Simulation summary

PET-OMat-S (machine-learned potential) gives C2CoNiO6 (space group R-3) a volume of 9.5 Å3/atom.

DFT (PBE) gives CrMnSi2 (space group P21) (+2% uniaxial strain along [010]) a density of states within about 0.2 eV of the Fermi energy of 0.802 states/eV per atom, a spin polarization near E$_{F}$ of 3.60 %, a maximum spin magnetic moment on a single atom of 1.253 μ_B, an energy difference ΔE with respect to the unstrained lattice of 4.369 meV atom⁻¹ and a uniaxial normal stress (compression negative) of 5.666 GPa.